Crystal & Case & Functional & Remark & Distance from Mn to Si (the 4 nearest Si) [Å] \\
\hline
Si & substitutional manganese atom, q = +1, spin state 2S = 2 & DFT (PBEsol) & from a small supercell, whose images affect the defect strongly & 2.36 \\